Calculated properties

trigonal ZrTi₂C₃ in P3̄m1, trigonal
functional: r²SCAN
average volume per atom: 11.1 A^3/atom

cubic Ca₄P₂Te in Fd3̄m, cubic
functional: r2SCAN+rVV10
number of 3p electrons per phosphorus atom in filled states: 5.0
mean energy of the filled phosphorus 3p states measured from the valence band edge: -0.66 eV
number of 5s electrons per tellurium atom in filled states: 1.8
mean energy of the filled tellurium 5s states measured from the valence band edge: -9.88 eV
number of 5p electrons per tellurium atom in filled states: 5.4
mean energy of the filled tellurium 5p states measured from the valence band edge: -1.43 eV

monoclinic Ba₂CuMgCr₂F₁₄ in C2/c, monoclinic
functional: r2SCAN+U
absolute value of the nuclear quadrupole coupling constant of copper: 121 MHz
highest NQR transition frequency for Cu: 62.4 MHz
electric field gradient Vzz at Mg: 1.31 ×10²¹ V/m²
η of the EFG at Mg: 0.48
absolute value of the nuclear quadrupole coupling constant of magnesium: 6.32 MHz
highest NQR transition frequency for Mg: 1.82 MHz

monoclinic Sr₂CuAg₂ in C2/m, monoclinic
functional: r²SCAN
electric field gradient Vzz at Cu: 3.82 ×10²¹ V/m²
η of the EFG at Cu: 0.04
absolute value of the nuclear quadrupole coupling constant of copper: 20.3 MHz
highest NQR transition frequency for Cu: 10.2 MHz

orthorhombic La₆N₃S₄Cl in Pnma, orthorhombic
functional: HSE06
calculated band gap: 2.06 eV

monoclinic CaMgCuGa in C2/m, monoclinic
functional: r²SCAN
average QTAIM charge of Ca: 1.33 e
average QTAIM charge of Mg: 1.45 e
average QTAIM charge of Cu: -1.14 e
average QTAIM charge of Ga: -1.64 e

trigonal Ir(SH)Se in P3m1, trigonal
functional: r2SCAN+rVV10
me* (DOS): 1.9 m_e
effective density of states at the conduction band edge at 300 K: 6.4e+19 per cm³
energy offset of the second conduction band from the first: 0.73 eV
mh: 0.92 m_e
valence-band density-of-states effective mass: 4.0 m_e
effective valence band density of states (300 K): 2e+20 per cm³

tetragonal Rh₂HfGe in I4/mmm, tetragonal
functional: r²SCAN
plasma frequency: 2.78 eV
rms band velocity at the Fermi level: 4.91 ×10⁵ m/s
ρ0 × λ: 38.5 ×10⁻¹⁶ Ω m²
plasma frequency along the direction where it is lowest: 1.78 eV
maximum plasma frequency: 4.10 eV
resistivity × MFP along the best axis: 19.6 ×10⁻¹⁶ Ω m²